{"compound": "corundum-type titanium(III) oxide", "measured": "band gap 0.1 eV (α, approximate value)", "method": "HSE06+D3", "calculated band gap Eg [eV]": 1.63}